DFT results

SrNb2O6 (space group P21/c), (10-1) surface, ending in O (out of Nb2O) over O, O, O, 2 Nb (out of Nb2O) and O, from the bulk band edges | DFT (r2SCAN) | E_vac − E_CBM 4.48 eV
MgBeSn₂As₄ (space group I4̄, No. 82), (001) face, outermost layer half a plane of As, subsurface BeSn, from the bulk band edges | r2SCAN+rVV10 | E_vac − E_CBM 4.43 eV
LiNb₃O₈ (space group P2₁/c, No. 14), (001) face, outermost layer O, subsurface O, from the bulk band edges | hybrid DFT (HSE06) | E_vac − E_CBM 5.17 eV
ordered AgAlTe₁.₅Se₀.₅ (space group C2, No. 5), (001) face, outermost layer Te, subsurface Al, from the bulk band edges | r2SCAN+rVV10 | E_vac − E_CBM 3.93 eV
ordered ZnSe₀.₅S₀.₅ (space group P3m1, No. 156), (011̄2) face, outermost layer half a plane of Zn, subsurface S, from the bulk band edges | hybrid DFT (HSE06) | E_vac − E_CBM 3.69 eV
La₄Ga₆O₁₅ (space group Ima2, No. 46), (100) face, outermost layer half a plane of O, subsurface GaO₂, from the bulk band edges | hybrid DFT (HSE06) | E_vac − E_CBM 1.88 eV
CaFe₂O(BO₃)₂ (space group R32, No. 155), (101̄4) face, outermost layer O, subsurface Fe, from the bulk band edges | hybrid DFT (HSE06) | E_vac − E_CBM 3.61 eV
Sr₆BiAl(BO₃)₆ (space group R3̄, No. 148), (101̄1) face, outermost layer half a plane of AlO₂, subsurface O, from the bulk band edges | hybrid DFT (HSE06) | E_vac − E_CBM 1.82 eV
HgCdTe2 (space group P3m1), (10-10) surface, ending in CdTe over HgTe, from the bulk band edges | r2SCAN+rVV10 | E_vac − E_CBM 4.96 eV
CuGaTeSe (space group I2₁2₁2₁, No. 24), (011) face, outermost layer Cu, subsurface Te, from the bulk band edges | hybrid DFT (HSE06) | E_vac − E_CBM 4.04 eV
MnV₂O₆ (space group C2/c, No. 15), (110) face, outermost layer O (out of VO), subsurface V (out of VO) and 2 O, from the bulk band edges | hybrid DFT (HSE06) | E_vac − E_CBM 5.51 eV
Mg(NO₃)₂·2H₂O (space group P2₁/c, No. 14), (001) face, outermost layer O, subsurface half a plane of O and N, from the bulk band edges | r2SCAN+rVV10 | E_vac − E_CBM 4.29 eV
BaMn3(P2O7)2 (space group P21/c), (100) surface, ending in half a plane of MnO2 over O, from the bulk band edges | hybrid DFT (HSE06) | E_vac − E_CBM 2.52 eV
NaPrTiO₄ (space group P4/nmm, No. 129), (001) face, outermost layer Na, subsurface O, from the bulk band edges | hybrid DFT (HSE06) (remark: 4f levels left out) | E_vac − E_CBM 1.54 eV
Ti(CO₃)₂ (space group P2₁/c, No. 14), (001) face, outermost layer half a plane of O, subsurface C, from the bulk band edges | DFT (r2SCAN) | E_vac − E_CBM 5.52 eV
ordered Ba₀.₂₅Sr₀.₂₅Ca₀.₅Se (space group P2/m, No. 10), (101̄) face, outermost layer Se, subsurface SrCa, from the bulk band edges | hybrid DFT (HSE06) | E_vac − E_CBM 2.43 eV